DFT results

crystal & system & functional & remark & result \\
\hline
clean β-Ga$_{2}$O$_{3}$(010) surface & O atom (in C5HF6O2; bonded to C; accepting an H bond from O) of reacted hexafluoroacetylacetone (enol) (split into C5HF6O2 (on Ga and O) and H (on O)), coverage 0.73 per nm² & PBEsol ΔSCF on r2SCAN+rVV10 geometries & its lab check passed, but had no case like this; the surface is metastable, as it has a lower form; other products may be lower & O 1s XPS peak position on a binding-energy scale zeroed at the adsorbate-free surface's vacuum level and calibrated with one measured line 537.58 eV; ΔE$_{B}$(O 1s) relative to the substrate line 1.16 eV \\
NH3 adsorbed on Mo(110) precovered with 2.3 (Cp) per nm² & 1.75 nm² cell & r2SCAN+rVV10//rev-vdW-DF2 & the same calculation in rev-vdW-DF2 missed its lab check on clean surfaces & E$_{ad}$ (negative = bound) -0.90 eV \\